We ran r2SCAN, harmonic on monoclinic Sn3SrS4 in #6 and found that its r2SCAN wavenumber of the lowest Γ-point optical phonon (negative when imaginary) is 42 cm⁻¹, its largest vibrational wavenumber at the Brillouin-zone centre (r2SCAN, LO shift omitted) is 301 cm⁻¹, its lowest wavenumber of the cell-doubling phonons calculated with r2SCAN (negative if imaginary) is -13 cm⁻¹, its phonon ω_min (r2SCAN, negative if imaginary, else 0) is -13 cm⁻¹ and its maximum phonon frequency (r2SCAN) is 308 cm⁻¹.
When Nb4SnC2 in Cmcm (element: Nb) is calculated with r2SCAN, harmonic, the r2SCAN wavenumber of the lowest Γ-point optical phonon (negative when imaginary) is 43 cm⁻¹, the largest vibrational wavenumber at the Brillouin-zone centre (r2SCAN, LO shift omitted) is 594 cm⁻¹, the lowest wavenumber of the cell-doubling phonons calculated with r2SCAN (negative if imaginary) is 34 cm⁻¹, the phonon ω_min (r2SCAN, negative if imaginary, else 0) is 0 cm⁻¹, the maximum phonon frequency (r2SCAN) is 597 cm⁻¹ and the mean phonon wavenumber at the r²SCAN level is 281 cm⁻¹.
When orthorhombic La2Ba2Se5 in #63 is calculated with r2SCAN+rVV10, harmonic, the r2SCAN wavenumber of the lowest Γ-point optical phonon (negative when imaginary) is 17 cm⁻¹, the largest vibrational wavenumber at the Brillouin-zone centre (r2SCAN, LO shift omitted) is 198 cm⁻¹, the lowest wavenumber of the cell-doubling phonons calculated with r2SCAN (negative if imaginary) is 13 cm⁻¹, the phonon ω_min (r2SCAN, negative if imaginary, else 0) is 0 cm⁻¹, the r2SCAN+rVV10 maximum phonon frequency ω_max is 205 cm⁻¹ and the mean phonon wavenumber at the r²SCAN level is 109 cm⁻¹.
We ran r2SCAN, harmonic on rhombohedral K2Sn2O3 in R-3m and found that its r2SCAN wavenumber of the lowest Γ-point optical phonon (negative when imaginary) is -47 cm⁻¹, its largest vibrational wavenumber at the Brillouin-zone centre (r2SCAN, LO shift omitted) is 720 cm⁻¹, its lowest wavenumber of the cell-doubling phonons calculated with r2SCAN (negative if imaginary) is -48 cm⁻¹, its phonon ω_min (r2SCAN, negative if imaginary, else 0) is -48 cm⁻¹ and its maximum phonon frequency (r2SCAN) is 756 cm⁻¹.
When hexagonal AlPdSc in #189 is calculated with r2SCAN, harmonic, the r2SCAN wavenumber of the lowest Γ-point optical phonon (negative when imaginary) is 107 cm⁻¹, the largest vibrational wavenumber at the Brillouin-zone centre (r2SCAN, LO shift omitted) is 310 cm⁻¹, the lowest wavenumber of the cell-doubling phonons calculated with r2SCAN (negative if imaginary) is -81 cm⁻¹, the phonon ω_min (r2SCAN, negative if imaginary, else 0) is -81 cm⁻¹ and the maximum phonon frequency (r2SCAN) is 310 cm⁻¹.
We ran r2SCAN, harmonic on Ga2AlN3 in Cmc21 and found that its r2SCAN wavenumber of the lowest Γ-point optical phonon (negative when imaginary) is 159 cm⁻¹, its largest vibrational wavenumber at the Brillouin-zone centre (r2SCAN, LO shift omitted) is 718 cm⁻¹, its lowest wavenumber of the cell-doubling phonons calculated with r2SCAN (negative if imaginary) is 121 cm⁻¹, its phonon ω_min (r2SCAN, negative if imaginary, else 0) is 0 cm⁻¹, its maximum phonon frequency (r2SCAN) is 821 cm⁻¹ and its mean phonon wavenumber at the r²SCAN level is 458 cm⁻¹.
We ran r2SCAN, harmonic on orthorhombic SnTa4C2 in #63 (element: Ta) and found that its r2SCAN wavenumber of the lowest Γ-point optical phonon (negative when imaginary) is 27 cm⁻¹, its largest vibrational wavenumber at the Brillouin-zone centre (r2SCAN, LO shift omitted) is 633 cm⁻¹, its lowest wavenumber of the cell-doubling phonons calculated with r2SCAN (negative if imaginary) is 28 cm⁻¹, its phonon ω_min (r2SCAN, negative if imaginary, else 0) is 0 cm⁻¹, its maximum phonon frequency (r2SCAN) is 633 cm⁻¹ and its mean phonon wavenumber at the r²SCAN level is 264 cm⁻¹.
When orthorhombic Cu3SeBr2 in #44 is calculated with r2SCAN, harmonic, the r2SCAN wavenumber of the lowest Γ-point optical phonon (negative when imaginary) is 50 cm⁻¹, the largest vibrational wavenumber at the Brillouin-zone centre (r2SCAN, LO shift omitted) is 244 cm⁻¹, the lowest wavenumber of the cell-doubling phonons calculated with r2SCAN (negative if imaginary) is 31 cm⁻¹, the phonon ω_min (r2SCAN, negative if imaginary, else 0) is 0 cm⁻¹, the maximum phonon frequency (r2SCAN) is 246 cm⁻¹ and the mean phonon wavenumber at the r²SCAN level is 124 cm⁻¹.
When HfVF6 in Fm-3m is calculated with harmonic phonons (r2SCAN, with PBEsol+U's Born charges), the r2SCAN wavenumber of the lowest Γ-point optical phonon (negative when imaginary) is -11 cm⁻¹, the largest vibrational wavenumber at the Brillouin-zone centre (r2SCAN, LO shift omitted) is 651 cm⁻¹, the lowest wavenumber of the cell-doubling phonons calculated with r2SCAN (negative if imaginary) is -9 cm⁻¹ and the maximum phonon frequency (r2SCAN) is 654 cm⁻¹.
We ran r2SCAN, harmonic on tetragonal Ga2Co3Mn3 in #115 and found that its r2SCAN wavenumber of the lowest Γ-point optical phonon (negative when imaginary) is 124 cm⁻¹, its largest vibrational wavenumber at the Brillouin-zone centre (r2SCAN, LO shift omitted) is 302 cm⁻¹, its lowest wavenumber of the cell-doubling phonons calculated with r2SCAN (negative if imaginary) is 85 cm⁻¹, its phonon ω_min (r2SCAN, negative if imaginary, else 0) is 0 cm⁻¹, its maximum phonon frequency (r2SCAN) is 302 cm⁻¹ and its mean phonon wavenumber at the r²SCAN level is 207 cm⁻¹.
We ran r2SCAN, harmonic on monoclinic TiCaGeO5 in #15 and found that its r2SCAN wavenumber of the lowest Γ-point optical phonon (negative when imaginary) is -89 cm⁻¹, its largest vibrational wavenumber at the Brillouin-zone centre (r2SCAN, LO shift omitted) is 882 cm⁻¹, its lowest wavenumber of the cell-doubling phonons calculated with r2SCAN (negative if imaginary) is -85 cm⁻¹, its phonon ω_min (r2SCAN, negative if imaginary, else 0) is -89 cm⁻¹ and its maximum phonon frequency (r2SCAN) is 889 cm⁻¹.
When orthorhombic dysprosium indate is calculated with r2SCAN+rVV10, harmonic, the r2SCAN wavenumber of the lowest Γ-point optical phonon (negative when imaginary) is 28 cm⁻¹, the largest vibrational wavenumber at the Brillouin-zone centre (r2SCAN, LO shift omitted) is 639 cm⁻¹, the lowest wavenumber of the cell-doubling phonons calculated with r2SCAN (negative if imaginary) is -24 cm⁻¹, the phonon ω_min (r2SCAN, negative if imaginary, else 0) is -24 cm⁻¹ and the maximum phonon frequency (r2SCAN) is 665 cm⁻¹.
We ran r2SCAN, harmonic on Hf2Si in I4/mcm (element: Hf) and found that its r2SCAN wavenumber of the lowest Γ-point optical phonon (negative when imaginary) is 111 cm⁻¹, its largest vibrational wavenumber at the Brillouin-zone centre (r2SCAN, LO shift omitted) is 349 cm⁻¹, its lowest wavenumber of the cell-doubling phonons calculated with r2SCAN (negative if imaginary) is 83 cm⁻¹, its phonon ω_min (r2SCAN, negative if imaginary, else 0) is 0 cm⁻¹, its maximum phonon frequency (r2SCAN) is 350 cm⁻¹ and its mean phonon wavenumber at the r²SCAN level is 192 cm⁻¹.
We ran r2SCAN, harmonic on tetragonal ordered Hf0.2Zr0.8C in #139 (element: C) and found that its r2SCAN wavenumber of the lowest Γ-point optical phonon (negative when imaginary) is 110 cm⁻¹, its largest vibrational wavenumber at the Brillouin-zone centre (r2SCAN, LO shift omitted) is 600 cm⁻¹, its lowest wavenumber of the cell-doubling phonons calculated with r2SCAN (negative if imaginary) is 59 cm⁻¹, its phonon ω_min (r2SCAN, negative if imaginary, else 0) is 0 cm⁻¹, its maximum phonon frequency (r2SCAN) is 680 cm⁻¹ and its mean phonon wavenumber at the r²SCAN level is 368 cm⁻¹.
When trigonal Y2N in #164 is calculated with r2SCAN+rVV10, harmonic, the r2SCAN wavenumber of the lowest Γ-point optical phonon (negative when imaginary) is 132 cm⁻¹, the largest vibrational wavenumber at the Brillouin-zone centre (r2SCAN, LO shift omitted) is 371 cm⁻¹, the lowest wavenumber of the cell-doubling phonons calculated with r2SCAN (negative if imaginary) is -15 cm⁻¹, the wavenumber of the largest-magnitude imaginary phonon at the r2SCAN level including dispersion interactions (negative by convention, 0 if none) is -15 cm⁻¹ and the maximum phonon frequency (r2SCAN) is 398 cm⁻¹.
We ran r2SCAN, harmonic on monoclinic Ga4BaO7 in #15 and found that its r2SCAN wavenumber of the lowest Γ-point optical phonon (negative when imaginary) is 65 cm⁻¹, its largest vibrational wavenumber at the Brillouin-zone centre (r2SCAN, LO shift omitted) is 841 cm⁻¹, its lowest wavenumber of the cell-doubling phonons calculated with r2SCAN (negative if imaginary) is 21 cm⁻¹, its phonon ω_min (r2SCAN, negative if imaginary, else 0) is 0 cm⁻¹, its maximum phonon frequency (r2SCAN) is 859 cm⁻¹ and its mean phonon wavenumber at the r²SCAN level is 358 cm⁻¹.
We ran r2SCAN+rVV10, harmonic on Ruddlesden–Popper Ti3Sr4O10 and found that its r2SCAN wavenumber of the lowest Γ-point optical phonon (negative when imaginary) is 73 cm⁻¹, its largest vibrational wavenumber at the Brillouin-zone centre (r2SCAN, LO shift omitted) is 748 cm⁻¹, its lowest wavenumber of the cell-doubling phonons calculated with r2SCAN (negative if imaginary) is -19 cm⁻¹, its phonon ω_min (r2SCAN, negative if imaginary, else 0) is -19 cm⁻¹ and its maximum phonon frequency (r2SCAN) is 842 cm⁻¹.
We ran r2SCAN, harmonic on orthorhombic La4As3S in #65 (element: S) and found that its r2SCAN wavenumber of the lowest Γ-point optical phonon (negative when imaginary) is 83 cm⁻¹, its largest vibrational wavenumber at the Brillouin-zone centre (r2SCAN, LO shift omitted) is 210 cm⁻¹, its lowest wavenumber of the cell-doubling phonons calculated with r2SCAN (negative if imaginary) is 54 cm⁻¹, its phonon ω_min (r2SCAN, negative if imaginary, else 0) is 0 cm⁻¹, its maximum phonon frequency (r2SCAN) is 210 cm⁻¹ and its mean phonon wavenumber at the r²SCAN level is 132 cm⁻¹.
When tetragonal NiCu2O3 in #139 is calculated with r2SCAN, harmonic, the r2SCAN wavenumber of the lowest Γ-point optical phonon (negative when imaginary) is 77 cm⁻¹, the largest vibrational wavenumber at the Brillouin-zone centre (r2SCAN, LO shift omitted) is 497 cm⁻¹, the lowest wavenumber of the cell-doubling phonons calculated with r2SCAN (negative if imaginary) is 32 cm⁻¹, the phonon ω_min (r2SCAN, negative if imaginary, else 0) is 0 cm⁻¹, the maximum phonon frequency (r2SCAN) is 539 cm⁻¹ and the mean phonon wavenumber at the r²SCAN level is 276 cm⁻¹.
We ran r2SCAN, harmonic on BaAu2Se2 in I41/amd and found that its r2SCAN wavenumber of the lowest Γ-point optical phonon (negative when imaginary) is 23 cm⁻¹, its largest vibrational wavenumber at the Brillouin-zone centre (r2SCAN, LO shift omitted) is 237 cm⁻¹, its lowest wavenumber of the cell-doubling phonons calculated with r2SCAN (negative if imaginary) is -11 cm⁻¹, its phonon ω_min (r2SCAN, negative if imaginary, else 0) is -11 cm⁻¹ and its maximum phonon frequency (r2SCAN) is 247 cm⁻¹.